(100)-oriented tetragonal Zn2In3 surface (P4/mbm), 3.6 Å thick film
functional: vdW-DF3-opt2
remark: doubtful
work function: 4.1 eV

(10-11)-oriented rhombohedral In6Al7 surface (R-3m), 14.3 Å thick film
functional: mBEEF
work function: 4.3 eV

trigonal SbTeCl (P3m1), sheet, 3-layer-thick film
functional: HSE06+D3(BJ)
remark: doubtful
work function: 7.3 eV

MgLa2 (Cmcm), (001) surface, 5.7 Å film
functional: vdW-DF
remark: doubtful: the cells may differ in a second way, such as a distortion that only some of them made, so their differences needn't come from the stated change
work function: 2.5 eV

(100)-oriented tetragonal Ta5Mo2 surface (I4/mmm), 4.8 Å thick film
functional: r2SCAN meta-GGA
work function: 3.7 eV

HfNb2MoC4 (C2/m), (010) surface, 4.7 Å film
functional: BEEF-vdW
work function: 4.2 eV

(001)-oriented tetragonal NiGe surface (P4/nmm), 9.6 Å thick film
functional: HSEsol+SOC
remark: doubtful: the k-mesh, or the interpolation on it, may be too coarse
work function: 4.7 eV

Cu8P (I4/mmm), (100) surface, 7.6 Å film
functional: SCAN+rVV10
work function: 4.5 eV

(110)-oriented cubic Ta2WMn surface (Fm-3m), 8.8 Å thick film
functional: HSE06 hybrid DFT
remark: doubtful
work function: 4.8 eV

(110)-oriented monoclinic Ti3Al7 surface (C2/m), 7.5 Å thick film
functional: HSE06 hybrid DFT
work function: 4.1 eV

(100)-oriented tetragonal TiSiSb surface (P4/nmm), 10.8 Å thick film
functional: DFT-LDA
work function: 4.5 eV

(110)-oriented tetragonal Sr2Ca surface (I4/mmm), 11.6 Å thick film
functional: DFT (PBEsol)
work function: 2.6 eV

(0001)-oriented trigonal Nb4V2Mo3 surface (P-3m1), 16.3 Å thick film
functional: MS-B86bl
work function: 3.8 eV

(010)-oriented orthorhombic Ti5Sb surface (Cmmm), 13.0 Å thick film
functional: SCAN+rVV10
work function: 4.5 eV

(10-10)-oriented hexagonal YAgSn surface (P6_3mc), 8.1 Å thick film
functional: HSE06 hybrid DFT
work function: 4.4 eV

(110)-oriented tetragonal Ta3NbMo2 surface (P4/mmm), 9.1 Å thick film
functional: DFT (PBEsol)
work function: 4.7 eV